{"compound": "Ta", "space_group": "Im-3m", "system": "under a constant hydrostatic pressure of 4 GPa, in tension along [111], other stresses relaxed, stress and strain counted from the hydrostatic state", "method": "r²SCAN", "remark": "the structure may change to another form before the highest stress; past the first instability in r2SCAN", "shortest interatomic distance d(Ta–Ta) at the highest stress for pairs that were neighbours before straining [Å]": 2.77, "d_max(Ta–Ta) at peak stress over the neighbour pairs of the undeformed lattice [Å]": 3.91}